* a-InGaZnO4 (cooling rate 3 K/ps), Zn atom (bonded to 4 O; to 5 O without the defect; 3.33 Å from the defect) at interstitial H (charge +1; as a hydroxyl; nearest metals Ga at 2.3 Å, Ga at 2.7 Å, In at 2.8 Å, Zn at 2.9 Å and In at 3.0 Å): r2SCAN (remark: not checked against measurements; a learned potential made the glass; includes a lasting rearrangement of the glass; without the cell's charged background, about 0.2 eV higher per unit of positive charge; with the core hole its sign may differ) initial-state Zn 1s binding-energy shift (relative to its element's mean in the defect-free film) -0.24 eV, initial-state Zn 1s binding-energy shift (relative to the same atom without the defect) -0.23 eV